First-principles data

r2SCAN run on ordered Hf0.5Zr0.5O2 (Pc), Hf-site Ga complexed with Hf-site Ti, polar orthorhombic phase, Hf and Zr in alternate (001) planes, charge -1 (remark: such values missed their lab check, which had only other elements) finished: initial-state Hf 4f core-level shift ΔE_B with respect to the perfect crystal for the atom at 3.9 Å from the defect centre = -0.25 eV, initial-state Zr 3d core-level shift ΔE_B with respect to the perfect crystal for the atom at 5.2 Å from the defect centre = -0.30 eV, initial-state Hf 4f core-level shift ΔE_B with respect to the perfect crystal for the atom at 5.5 Å from the defect centre = -0.34 eV
r2SCAN run on monoclinic hafnia (P2_1/c), Hf-site La complexed with F in an interstitial position, charge -2 (remark: such values missed their lab check, which had only other elements; the frozen core may make Hf's shifts 10 to 20% too large) finished: initial-state Hf 4f core-level shift ΔE_B with respect to the perfect crystal for the atom at 2.8 Å from the defect centre = -0.36 eV, initial-state Hf 4f core-level shift ΔE_B with respect to the perfect crystal for the atom at 3.2 Å from the defect centre = -0.21 eV